r²SCAN predicts that the H interstitial adjacent to a vacant P site in zinc blende InP (charge +2, C3v symmetry, local vibrational mode: the highest of 2, mainly a stretch of In-H) (remark: the neighbours' giving way would lower it by roughly 2%) has an anharmonic fundamental frequency in the independent-mode approximation of 1265 cm-1, an anharmonic wavenumber of the first overtone of 2439 cm-1, an anharmonic fundamental frequency with H replaced by D of 917 cm-1, an anharmonic isotopic frequency ratio ν_H/ν_D of 1.380 and a percentage change in wavenumber from harmonic to anharmonic of -6.6 %. r²SCAN predicts that Li on Al's site next to interstitial H in wurtzite AlN in P63mc (charge -1, C3v symmetry, local vibrational mode: the highest of 2, mainly a stretch of N-H) (remark: the neighbours' giving way would lower it by roughly 1%) has an anharmonic fundamental frequency in the independent-mode approximation of 3472 cm-1, an anharmonic wavenumber of the first overtone of 6848 cm-1, an anharmonic fundamental frequency with H replaced by D of 2546 cm-1, an anharmonic isotopic frequency ratio ν_H/ν_D of 1.364 and a percentage change in wavenumber from harmonic to anharmonic of -2.9 %.